Computed values

Compound  System  Functional  d$_{min}$(C–Ir), adsorbate C to surface Ir [Å]  d$_{min}$(O–Ir), adsorbate O to surface Ir [Å]  Length of the C–H bond in the adsorbed state [Å]  Length of the C–O bond in the adsorbed state [Å]
HCO(ads) on Ir(211) at a preadsorbed hfac coverage of 1.6 nm⁻²  1.82 nm² cell, hfac: hexafluoroacetylacetonate  rev-vdW-DF2  1.95  2.11  1.11  1.27